First-principles data

We ran rVV10 on Ca2MnI6 (P-31m) and found that its E_f is -1.56 eV per atom.
When Y3Pd2Sn3 (P-62m) is calculated with MACE-MPA-0 (machine-learned potential), the E_f is -0.84 eV per atom.
When a neutral missing Ru atom (v_{Ru}) (next to 4 Al and 4 Nb) in TiNb2Ru6Al3 (I4/mmm) (24-atom cell) is calculated with HSE03, the density of electronic states g(E) within roughly 0.4 eV on either side of the Fermi level is 0.277 states/eV per atom.
When a W-for-Nb substitution (W_{Nb}) in Cu3Nb2O8 (P-1) (1 in 4) is calculated with r²SCAN+D3(BJ) (remark: not the ground state; doubtful: it includes the strain energy of another functional's geometry), the substitution energy is 1.57 eV.